crystal & space group & case & method & remark & result \\
\hline
amorphous GeS2 & - & one Kr atom, at one cell's lowest site, centred 3.81 Å from the nearest atom of the undisturbed glass, closest contact Kr to S 3.82 Å & PBE0-D3(BJ) on r2SCAN+rVV10 geometries & not checked against measurements; a learned potential made the glass & dissolution energy (referenced to the free gas, negative if favorable) -0.33 eV \\
Ta2C & P-3m1 & N trapped at a vacancy of Ta, N next to 5 Ta and 1 C, host C displaced off the lattice sites, including the vacancy's formation, N taken from NH3 with release of H2, removed Ta referred to the pure element & PBEsol on rescaled r2SCAN geometries & not checked against measurements & solution energy E$_{sol}$ excluding zero-point energy 4.10 eV; dissolution energy with r2SCAN zero-point correction 3.70 eV \\
PtAl2 & Fm-3m & Sn on Pt's site, rich limits set by the pure elements or spontaneous vacancies, ignoring other compounds & RPBE on r2SCAN geometries & not checked against measurements & Sn impurity formation energy in the Pt-rich limit, referenced to bulk Sn 2.76 eV; Sn impurity formation energy in the Al-rich limit, referenced to bulk Sn 0.13 eV \\
Sc$_2$O$_3$ (amorphous) & - & one Kr atom, min.-energy site, 1 cell, d(center–nearest atom) = 2.29 Å in pristine glass, min. contact d(Kr···Sc) = 2.64 Å & r2SCAN+rVV10 & not checked against measurements; a learned potential made the glass; bonds of the glass change & dissolution energy (referenced to the free gas, negative if favorable) 2.23 eV; zero-point energy correction to the solution energy 0.03 eV \\